Crystal, Symmetry, System, Method, Remark, Result
NaSrAlTeO6, F-43m, -, r²SCAN, -, magnetic moment 0.00 μB/atom
double perovskite Ba2InSbO6, -, -, r²SCAN, -, magnetic moment 0.00 μB/atom
"Cu: the Cu(100) surface with 2 Cu and 1 Si added, structure a9ac6b", -, -, our DFT code (PBEsol), -, energy from the start -0.62 eV
Li–O in 4 nm of Ga28In8N36, -, -, VASP (HSE06 on PBE+U geometries), -, level above the valence edge 0.7853 eV; log10 of the SRH lifetime -5.94 s; log10 of the internal quantum efficiency at 10 A/cm² 1.89 %
TiAs2O7 (titanium pyroarsenate), C2, -, r²SCAN, -, formation energy -1.89 eV/atom
DyCuSi, P63/mmc, -, r²SCAN, -, formation energy -0.74 eV/atom
"scandium-doped 4H-SiC with a doping concentration of 10^17 cm⁻³, grown at 1425 °C and anion share 0.8", -, -, our DFT code (r2SCAN), -, log10 of the holes per cm³ 15.24; supersaturation 0.475 eV
"Cu3Pd/Cu(111) at +1.5% strain, 400 °C, 100 Pa", -, -, our DFT code (PBE), counted from water less hydrogen, energy of adsorbed O 1.09 eV
YPdCu4, F-43m, -, r²SCAN, -, density 8.65 g/cm³; energy above competing phases -18 meV/atom; cohesive energy 4.32 eV/atom; states at Fermi level 0.65 per eV per atom
NaLuO2, C2/c, -, DD-r2SCANH with spin-orbit coupling, -, excess of the least direct gap over the band gap by DD-r2SCANH 0.00 eV
Ca4B6O13, I-43m, -, r²SCAN, -, magnetic moment 0.00 μB/atom
Y2GaSbO7, Imma, -, r²SCAN, -, magnetic moment 0.00 μB/atom
Ta2Se, P4/nmm, -, r2SCAN+rVV10, -, formation energy -0.54 eV/atom
LiLaSn, F-43m, -, GGA-PBE, -, density 5.43 g/cm³; energy above competing phases 146 meV/atom; cohesive energy 3.54 eV/atom; states at Fermi level 0.14 per eV per atom
Cs2PdBr4F2, I4/mmm, -, r2SCAN+rVV10, -, magnetic moment 0.00 μB/atom
Y3Pd2, R-3, -, r²SCAN, -, formation energy -0.73 eV/atom
NaCeNTe, P4/nmm, -, r2SCAN+rVV10, -, density 5.69 g/cm³; energy above competing phases 70 meV/atom; cohesive energy 4.68 eV/atom
"Al2O3: α-Al2O3 with 1 F and 2 O added, in charge state −1, structure e72425", -, -, r²SCAN, -, energy from the start -0.86 eV
"silver alloyed with 0.12% bismuth (Σ5(100) twist GBs, grain size d = 80 nm)", -, -, GGA-PBE, -, segregation energy -0.271 eV
Li-doped ZnSe (10^17.33 cm⁻³) grown at 1000 °C with an anion share of 0.98, -, -, HSE (33% exact exchange) defect and phase energies in mass action, -, supersaturation -0.921 eV
Bi2CdS4, C2/m, -, r2SCAN+rVV10, -, volume 26.2 Å³/atom
C dopant in Al14Ga32In2N48 under an applied strain of −2%, -, -, HSE (32% exact exchange), -, energy over the unstrained binaries 72 meV per cation
TiGa2, I41/amd, -, r²SCAN, -, formation energy -0.48 eV/atom
WOSe3, P2/c, -, r2SCAN+rVV10, -, magnetic moment 0.00 μB/atom
Si(111) surface functionalized with an equimolar H/OH/SH monolayer at a strain of −2%, -, -, GGA-PBEsol, counted from the hydrogen-terminated face, added surface stress 0.244 N/m
ZrNi2Si2, I4/mmm, -, r²SCAN, -, density 6.48 g/cm³; energy above competing phases -44 meV/atom; cohesive energy 5.70 eV/atom; states at Fermi level 0.52 per eV per atom
Be71Al, P-62m, -, r²SCAN, -, volume 8.0 Å³/atom
AlB2-type scandium diboride, P6/mmm, -, GGA-PBE, -, magnetic moment 0.00 μB/atom
"HfO2: monoclinic HfO2 with 1 Al added, and 1 Hf and 2 O removed, in charge state +1, structure e8f67c", -, -, our DFT code (PBEsol), -, energy from the start -0.10 eV
TlCuO, I-4m2, -, DD-r2SCANH with spin-orbit coupling, -, calculated band gap 1.24 eV
PbSn2S6, P-31m, (11-21) surface, r2SCAN+rVV10, -, surface energy 0.34 J/m2
IrTe2 (iridium ditelluride), P-1, -, r²SCAN, -, magnetic moment 0.00 μB/atom